With PBEsol, we obtain for the polar Pca2₁ phase of ZrO2 with 6.25 cat.% Al and 6.25 cat.% Ta (+2% biaxial strain relative to the polar phase's (001) plane, lowest-energy orientation for this phase, one Zr28Al2Ta2O64 SQS cell) (remark: not checked against measurements) a shortest edge length of the pseudo-cubic unit cell of 4.959 angstrom, a median of the three pseudocubic lattice parameters of 5.112 angstrom and a largest of the three pseudocubic cell lengths of 5.362 angstrom.
Calculations on Sn-doped polar orthorhombic Hf0.5Zr0.5O2 (Pca2₁) with Sn on 6.25% of cation sites (+2% biaxial strain relative to the polar phase's (001) plane, lowest-energy orientation for this phase, one Hf15Zr15Sn2O64 SQS cell) with r2SCAN (remark: not checked against measurements) yield a shortest edge length of the pseudo-cubic unit cell of 5.001 angstrom, a median of the three pseudocubic lattice parameters of 5.148 angstrom and a largest of the three pseudocubic cell lengths of 5.381 angstrom.